DFT results

Task: estimate the rev-vdW-DF2 result for the bond scission of adsorbed SiH2Cl that gives SiH2* and Cl* on tungsten (110).
Answer: TS Si···Cl distance (bond cleavage) 2.52 Å, magnitude of the imaginary vibrational wavenumber at the saddle point, slab kept rigid 113 cm-1, Bader charge on the adsorbate in the transition state (net) -0.67 e and ΔE_ZPE‡ for the forward reaction -0.01 eV

Q: What does rev-vdW-DF2 give for the bond scission of adsorbed SiCl(CH3)2 that gives Si(CH3)2* and Cl* on cobalt (0001)?
A: The TS Si···Cl distance (bond cleavage) is 2.33 Å, the magnitude of the imaginary vibrational wavenumber at the saddle point, slab kept rigid is 24 cm-1, the Bader charge on the adsorbate in the transition state (net) is -0.06 e and the ΔE_ZPE‡ for the forward reaction is -0.01 eV.

Q: What does rev-vdW-DF2 give for formation of cyclo[C(CH2CH3)(SiCl)CHCHCHCH]* and Cl* from cyclo[C(CH2CH3)(SiCl2)CHCHCHCH]* on the NiSi(111) facet with Ni/Si termination (remark: the saddle has no imaginary mode on a rigid slab; the barrier may be too low, as DFT didn't follow the whole path)?
A: The TS Si···Cl distance (bond cleavage) is 3.71 Å, the Bader charge on the adsorbate in the transition state (net) is -1.57 e and the ΔE_ZPE‡ for the forward reaction is -0.01 eV.

Q: What does rev-vdW-DF2 give for the formation of SiClI* and an adsorbed chlorine atom from SiCl2I* on silicon-terminated C49-type TiSi2(021) (Miller indices for a < c < b) (remark: the barrier may be far too high, as the path may not begin at the reactant's lowest pose)?
A: The TS Si···Cl distance (bond cleavage) is 2.72 Å, the magnitude of the imaginary vibrational wavenumber at the saddle point, slab kept rigid is 14 cm-1, the Bader charge on the adsorbate in the transition state (net) is -0.77 e and the ΔE_ZPE‡ for the forward reaction is -0.01 eV.

Task: estimate the rev-vdW-DF2 result for the reaction SiClF3* → SiF3* + Cl* on Co/Si-terminated CoSi(100) (remark: DFT didn't follow the whole path).
Answer: TS Si···Cl distance (bond cleavage) 2.14 Å, magnitude of the imaginary vibrational wavenumber at the saddle point, slab kept rigid 103 cm-1, Bader charge on the adsorbate in the transition state (net) -0.26 e and ΔE_ZPE‡ for the forward reaction -0.02 eV

Q: What does rev-vdW-DF2 give for dissociation of adsorbed SiBr2Cl2 into SiBr2Cl* and Cl* on Si-terminated TaSi2(10-12)?
A: The TS Si···Cl distance (bond cleavage) is 2.26 Å, the magnitude of the imaginary vibrational wavenumber at the saddle point, slab kept rigid is 86 cm-1, the Bader charge on the adsorbate in the transition state (net) is -0.34 e and the ΔE_ZPE‡ for the forward reaction is -0.03 eV.

Task: estimate the rev-vdW-DF2 result for SiCl2F* → SiClF* + Cl* on the Si-terminated (10-11) surface of hexagonal MoSi2 (remark: the saddle has no imaginary mode on a rigid slab).
Answer: TS Si···Cl distance (bond cleavage) 2.38 Å, Bader charge on the adsorbate in the transition state (net) -0.54 e and ΔE_ZPE‡ for the forward reaction -0.01 eV

Task: estimate the rev-vdW-DF2 result for the reaction SiClCH2CHCH2* → SiCH2CHCH2* + Cl* on Si-terminated NiSi2(111).
Answer: TS Si···Cl distance (bond cleavage) 2.63 Å, magnitude of the imaginary vibrational wavenumber at the saddle point, slab kept rigid 167 cm-1, Bader charge on the adsorbate in the transition state (net) -1.29 e and ΔE_ZPE‡ for the forward reaction -0.02 eV

Q: What does rev-vdW-DF2 give for the reaction SiCl2I* → SiClI* + Cl* on Si-terminated IrSi(011) (axes b < a < c)?
A: The TS Si···Cl distance (bond cleavage) is 2.35 Å, the magnitude of the imaginary vibrational wavenumber at the saddle point, slab kept rigid is 7 cm-1, the Bader charge on the adsorbate in the transition state (net) is 0.09 e and the ΔE_ZPE‡ for the forward reaction is -0.02 eV.

Q: What does rev-vdW-DF2 give for SiH3Cl(ads) → SiH3(ads) + Cl(ads) on Ni-terminated δ-Ni2Si(100) (axes b < a < c) (remark: the barrier may be too low, as DFT didn't follow the whole path; it probably has a faster way to split)?
A: The TS Si···Cl distance (bond cleavage) is 3.14 Å, the magnitude of the imaginary vibrational wavenumber at the saddle point, slab kept rigid is 51 cm-1, the Bader charge on the adsorbate in the transition state (net) is -0.32 e and the ΔE_ZPE‡ for the forward reaction is -0.03 eV.

Task: estimate the rev-vdW-DF2 result for dissociation of adsorbed Si2Cl6 into SiCl2SiCl3* and Cl* on Si-terminated CoSi2(111).
Answer: TS Si···Cl distance (bond cleavage) 2.25 Å, magnitude of the imaginary vibrational wavenumber at the saddle point, slab kept rigid 62 cm-1, Bader charge on the adsorbate in the transition state (net) -0.28 e and ΔE_ZPE‡ for the forward reaction -0.03 eV

Q: What does rev-vdW-DF2 give for SiCl2N(CH3)2(a) → SiClN(CH3)2(a) + Cl(a) on the Si-terminated (112) face of the tetragonal polymorph of WSi2?
A: The TS Si···Cl distance (bond cleavage) is 2.40 Å, the magnitude of the imaginary vibrational wavenumber at the saddle point, slab kept rigid is 56 cm-1, the Bader charge on the adsorbate in the transition state (net) is -0.59 e and the ΔE_ZPE‡ for the forward reaction is -0.03 eV.